Simulation summary

PtNi$_2$B (Cmcm) by mBEEF → density of states within about 0.4 eV of the Fermi level 0.651 states/eV per atom